Calculated properties

With r²SCAN+rVV10, we obtain for the 180° wall between polar domains on the (101̄0) plane of wurtzite Al₀.₈₃₃Sc₀.₀₈₃B₀.₀₈₃N (inversion domain boundary of zigzag IDB* type, one randomly generated alloy arrangement with 216 sites) an Al mean bond length (domain interior) of 1.892 Å, a Sc mean bond length (domain interior) of 2.087 Å, a B mean bond length (domain interior) of 1.602 Å, a mean bond length d_av of Al in the domain-wall layer of 1.889 Å, a mean bond length d_av of Sc in the domain-wall layer of 2.071 Å and a mean bond length d_av of B in the domain-wall layer of 1.565 Å. With r²SCAN+rVV10, we obtain for the 180° wall between polar domains on the (213̄0) plane of wurtzite AlN (an IDB* broken by a kink at every 2.5 cells, which steps forward by shifting these kinks along, with both directions across the polar axis strained by +5%) an Al mean bond length (domain interior) of 1.936 Å, a mean bond length d_av of Al in the domain-wall layer of 1.934 Å and a mean bond length of Al at the moving wall's transition state of 1.941 Å. With r²SCAN+rVV10, we obtain for perovskite SrTiO₃ with 1 Sr replaced by La and 1 Ti by Al in a supercell of 4 formula units (lowest-energy arrangement considered, (001) film with in-plane lattice parameters fixed to those of SrVO₃, SG P2) (remark: not checked against measurements; for one orientation of the dopants) a mean aluminum–ligand distance of 1.908 Å, a minimum bond length around Al of 1.889 Å, an effective coordination number of Al of 6, a maximum displacement of aluminum atoms from their ideal sites of 0.00 Å and a maximum displacement of oxygen atoms from their ideal sites of 0.35 Å. Calculations on Al-doped rutile TiO₂ with 2 Al replacing Ti and 1 O vacancy per 8 formula units (energetically preferred among sampled configurations, (110) thin film coherent with RuO₂, Cm structure) with r²SCAN+rVV10 (remark: not checked against measurements) yield a mean aluminum–ligand distance of 1.886 Å, a minimum bond length around Al of 1.804 Å, an effective coordination number of Al of 5.4, a maximum displacement of aluminum atoms from their ideal sites of 0.32 Å, a mean titanium–ligand distance of 1.931 Å and a minimum bond length around Ti of 1.776 Å. Calculations on the 180° domain wall on (10-10) in wurtzite Al0.667Zn0.167Hf0.167N (the zigzag inversion boundary IDB*, one random arrangement of 216 sites) with r²SCAN+rVV10 yield an Al mean bond length (domain interior) of 1.903 Å, a Zn mean bond length (domain interior) of 2.044 Å, a Hf mean bond length (domain interior) of 2.058 Å, a mean bond length d_av of Al in the domain-wall layer of 1.900 Å, a mean bond length d_av of Zn in the domain-wall layer of 2.031 Å and a mean bond length d_av of Hf in the domain-wall layer of 2.055 Å. Calculations on the 180° wall between polar domains on the (112̄0) plane of wurtzite Al₀.₅₈₃Sc₀.₄₁₇N (armchair 180° wall, one random site decoration, 240 sites) with r²SCAN+rVV10 yield an Al mean bond length (domain interior) of 1.915 Å, a Sc mean bond length (domain interior) of 2.096 Å, a mean bond length d_av of Al in the domain-wall layer of 1.912 Å and a mean bond length d_av of Sc in the domain-wall layer of 2.111 Å. Calculations on rutile TiO2 with 1 Al for Ti and 1 F for O in 8 formula units (lowest arrangement found, (110) film clamped to the lattice of MoO2, space group P1) with r²SCAN+rVV10 (remark: not checked against measurements) yield a mean aluminum–ligand distance of 1.856 Å, a minimum bond length around Al of 1.821 Å, an effective coordination number of Al of 5.2, a maximum displacement of aluminum atoms from their ideal sites of 0.16 Å, a mean titanium–ligand distance of 1.915 Å and a minimum bond length around Ti of 1.800 Å. With r²SCAN+rVV10, we obtain for perovskite SrTiO₃ with 1 Al and 1 Ta both substituting for Ti per 8 formula units (most stable configuration found, stress-free, Pm symmetry) (remark: not checked against measurements) a mean aluminum–ligand distance of 1.934 Å, a minimum bond length around Al of 1.932 Å, an effective coordination number of Al of 6, a maximum displacement of aluminum atoms from their ideal sites of 0.02 Å and a maximum displacement of oxygen atoms from their ideal sites of 0.28 Å.